Crystal & Case & Method & Remark & Result \\
\hline
CH3OH on Mo(110) with 6.2 preadsorbed I atoms per nm² & lateral cell area: 1.12 nm² & RPBE//rev-vdW-DF2 & the same calculation in rev-vdW-DF2 missed its lab check on clean surfaces & ΔE_ads (negative for stable adsorption) 0.38 eV; E_ads − E_ads(clean surface), positive if weaker 0.66 eV \\
acetylacetone (enol) adsorbed on GaAs(100)-(2×2), ending in As-S pairs & intact molecule, surface coverage 0.78 nm^-2 & ωB97M-V//r2SCAN+rVV10 & not checked against measurements & binding energy to the surface (negative if bound) -0.94 eV \\
SiCl4 adsorbed on Ru/Si-terminated CsCl-type RuSi(110) precovered with 6.2 Cl per nm² & lateral cell area: 0.97 nm² & rev-vdW-DF2 & this method missed its lab check on clean surfaces & ΔE_ads (negative for stable adsorption) -0.33 eV; E_ads − E_ads(clean surface), positive if weaker 0.09 eV \\
Si2Cl6 adsorbed on the Br-precovered Si-terminated C54-TiSi2(111) surface (8.8 Br/nm²) & lateral cell area: 1.36 nm² & r2SCAN+rVV10//rev-vdW-DF2 & the same calculation in rev-vdW-DF2 missed its lab check on clean surfaces; the surface itself rearranges; the layer rearranges into a lower form than its reference; the search may have missed a lower arrangement of the layer; may include a further rebuilding of the surface; the layer is metastable & ΔE_ads (negative for stable adsorption) -0.41 eV; E_ads − E_ads(clean surface), positive if weaker 0.09 eV \\